compound & space group & case & theory & remark & highest-frequency Γ mode without LO–TO splitting [cm⁻¹] \\
\hline
ordered In0.5Al0.5P0.5Sb0.5 & Pmm2 & ε_[001] = -1.2%, uniaxial & PET-OMat-S (machine-learned potential) & without LO-TO splitting & 352 \\